CoPO3F·3H2O [P-1, No. 2], (11-1)-oriented surface, top layer 2 O, then 2 H by r²SCAN+U+rVV10 -> magnetic moment within the atomic spheres of the uppermost Co atoms 2.58 μ_B
pentafluorophenylsilver [Cmcm, No. 63], S(F), 8g (0.24, 0.4, 0.25), in the defect's most favourable growth limit by r²SCAN+rVV10 with HSE06 band edges -> energy of defect formation with the Fermi level at the gap centre 0.82 eV